[PET-OMat-S (machine-learned potential)] Nb4Pt5 (I4/mmm, tetragonal): K_0 = 217 GPa
[PET-OMAD-S (machine-learned potential)] CaRu4Sn6 (I-42m, tetragonal): K_0 = 121 GPa
[MACE-MPA-0 (machine-learned potential)] B4FeNi5 (C2/m, monoclinic): K_0 = 239 GPa
[HSE06] NbPt3 (I4/mmm, tetragonal): K_0 = 283 GPa
[PBEsol] ordered Ta0.75Nb0.25Ru3 (Im-3m, cubic): K_0 = 303 GPa
[PET-OMat-S (machine-learned potential)] TaTi4Tl3 (Cmmm, orthorhombic): K_0 = 113 GPa
[MACE-MPA-0 (machine-learned potential)] ordered PbSn4Se0.5S0.5Te4 (Cmmm, orthorhombic): K_0 = 38 GPa
[r2SCAN] Y5Sc3As8 (R-3m): K_0 = 84 GPa
[rigid-ion Morse (force field)] Ba6TiO8 (Fm-3m): K_0 = 60 GPa
[MEAM (force field)] Ni5V (Cmmm, orthorhombic) (remark: doubtful: it relaxed to a cell whose proportions differ from the given one's by over 8%): K_0 = 196 GPa
[PBEsol] N2ScY (C2/m, monoclinic): K_0 = 187 GPa
[SevenNet-0 (machine-learned potential)] Nb6Ta (I4/mmm, tetragonal): K_0 = 179 GPa
[MACE-MPA-0 (machine-learned potential)] CoFe10Pd (C2/m, monoclinic): K_0 = 194 GPa
[PBEsol] Cd3In2O6 (R3m): K_0 = 126 GPa
[SevenNet-l3i5+D3(BJ) (machine-learned potential)] Au3BiNa2RbSb (R3m, rhombohedral): K_0 = 28 GPa
[PET-OMat-S (machine-learned potential)] AlFe3Nb2 (P63/mmc, hexagonal): K_0 = 181 GPa
[PBEsol] Al4Ge2NiSc2 (I4/mmm, tetragonal): K_0 = 103 GPa
[PET-MAD-S 1.6 (machine-learned potential)] Ti3CuZn2CdSi2 (Amm2): K_0 = 119 GPa
[PBEsol] MnRu5Ga4 (P4/mmm): K_0 = 234 GPa
[PET-MAD-S 1.6 (machine-learned potential)] Cd2In3MgSc6 (C2/m, monoclinic): K_0 = 62 GPa
[PET-MAD-S 1.6 (machine-learned potential)] HfNb11 (Cmmm): K_0 = 114 GPa
[PET-MAD-S 1.6+D3(BJ) (machine-learned potential)] S3SnZn (R-3, rhombohedral): K_0 = 42 GPa
[MACE-MPA-0 (machine-learned potential)] In5LaRh6 (Cmmm, orthorhombic): K_0 = 127 GPa
[PBEsol] Mg4Sn3 (Immm, orthorhombic): K_0 = 48 GPa
[PBEsol] Pd4AgAu3Zn2 (Amm2): K_0 = 170 GPa
[PET-MAD-S 1.6 (machine-learned potential)] AlLa6Te2 (P-62m, hexagonal): K_0 = 42 GPa
[HSE06] MgIrSn (P4/nmm): K_0 = 98 GPa
[MACE-MPA-0 (machine-learned potential)] Cl4Cs2I2Ir (I4/mmm, tetragonal) (remark: doubtful: it relaxed to a cell whose proportions differ from the given one's by over 8%): K_0 = 9 GPa
[MACE-MPA-0+D3(BJ) (machine-learned potential)] Ba2LaO6Ta (C2/m, monoclinic): K_0 = 128 GPa
[PET-OMat-S (machine-learned potential)] RuNi4 (I4/m): K_0 = 199 GPa
[PBEsol] Ba2O3Sr (Immm, orthorhombic): K_0 = 81 GPa
[PBEsol] Cu6Ni5Rh (P2/m, monoclinic): K_0 = 202 GPa